[DFT-HSE06] C10H14O4Pt (P-1), at 1.5 GPa: computed electronic band gap = 3.43 eV
[DFT-r2SCAN] Ti2Co3Ge (P63/mmc): computed electronic band gap = 0.00 eV
[PBE0] CaAu2GeS2Se2 (C2), biaxially strained by -2.4% in the (100) plane: computed electronic band gap = 2.68 eV
[PBEsol+SOC] Nb2MoNi (P4/mmm): computed electronic band gap = 0.00 eV